Calculated properties

With transition-state theory on optB88-vdW//r2SCAN+rVV10, we obtain for the reaction [C4H7O]* + MoOCl4 → Cl* + [C4H7O]MoOCl3* at a full inhibitor layer of butanal (bound by butanal → C4H7O* + ½ H2; 4.0 per nm²) on bare W(110) (1.48 nm² cell, gas at 10 Pa) (remark: not checked against measurements; from a constrained structure, not a true saddle; the top may be a constrained point on the way into the layer; with estimated vibrations) a log10 of the backward rate constant (s⁻¹) at 400 °C of 9.2.